formula; space group; case; theory; workfunction [eV]
(100)-oriented tetragonal VW8 surface; I4/mmm, No. 139; 18.8 Å thick; r2SCAN+rVV10; 4.31
(100)-oriented tetragonal Mg2IrSi2 surface; P4/mbm, No. 127; 9.3 Å thick; PBEsol; 4.01
SrIrZn2; R-3m; (11-20) surface, 4.3 Å film; PBEsol; 3.14
Zr2Si; I4/mmm; (100) surface, 7.7 Å film; SG4; 3.42